First-principles data

C38-type manganese aluminum germanide, (1 0 0) face, 9.6 Å thick film / PET-OMat-S (machine-learned potential) / E_surf: 1.34 J/m2
intermetallic RhPtPd2Ga2 in #26 / PET-MAD-S 1.6 (machine-learned potential) / lowest optical phonon frequency at Γ (imaginary shown as negative): 72.84 cm^-1
ordered ZnSe0.5Te0.5 in #122, (1 1 0) face, 6.2 Å thick film / r2SCAN / ionization energy: 5.66 eV
intermetallic Ba3Zn2Sn2 in #12, Al atom occupying a Zn lattice site (Al_Zn), 1 out of 8 / r2SCAN+SOC (remark: doubtful: it includes the strain energy of another functional's geometry) / substitution energy: 0.05 eV
TlSe-type KInS2 in I4/mcm, (100) surface, 15.4 Å film / HSE06 / E_surf: 0.19 J/m2
dititanium nitride in #162, (10-11) face, 6.5 Å thick film / r2SCAN+D3(BJ) / density of states within about 0.2 eV of the Fermi energy: 0.781 states/eV per atom
intermetallic CoCuIn3 in #156 / PBEsol / elastic constant C33: 208.9 GPa / elastic constant C44: 51.32 GPa / Voigt-Reuss-Hill Poisson ratio ν_VRH: 0.294 / isotropic aggregate V_P: 4.381 km/s / transverse elastic wave velocity in the polycrystal: 2.365 km/s / Debye characteristic temperature from elastic data: 301.1 K
ordered RhIn0.2Al0.8 in #123, (1 1 0) face, 8.4 Å thick film / optB86b-vdW / work function φ: 4.86 eV